| formula | case | method | remark | result |
|---|---|---|---|---|
| NiCl<sub>2</sub> (10-14) | top Ni atom (originally bonded to 5 Cl) carrying 2 py (py = pyridine), A = 1.44 nm² per surface cell | r2SCAN+rVV10 | - | Bader net atomic charge (NAC) of Ni 1.16 e; Σq_Bader over the ligands 0.23 e; outward shift of the Ni atom 1.58 Å; shortest Ni-surface bond distance, d<sub>min</sub> 2.34 Å; remaining back-bond count of the Ni atom to the surface 3 |
| NiF<sub>2</sub> (110) | top Ni atom (originally bonded to 5 F) carrying 1 Cl (the surface has 1 F fewer), A = 1.20 nm² per surface cell | r2SCAN+rVV10 | a state may be metastable | Bader net atomic charge (NAC) of Ni 1.40 e; outward shift of the Ni atom 0.01 Å; shortest Ni-surface bond distance, d<sub>min</sub> 1.95 Å; remaining back-bond count of the Ni atom to the surface 4 |
| indium phosphide | Ni<sub>In</sub> | r2SCAN+rVV10 | - | Q<sub>Bader</sub>(Ni), q = 0 0.47 e; Q<sub>Bader</sub>(Ni), q = -1 0.47 e |